DFT results

[r2SCAN+rVV10] SiMe3(NEt2) adsorbed on Ru(0001), with a quarter layer of O in hcp hollows (2×2), coverage 0.99 per nm², intact: shortest bond from adsorbate H to surface Ru = 2.03 Å, largest Δr(C–H) upon adsorption = 0.028 Å, largest Δr(Si–C) upon adsorption = 0.019 Å, largest Δr(Si–N) upon adsorption = 0.013 Å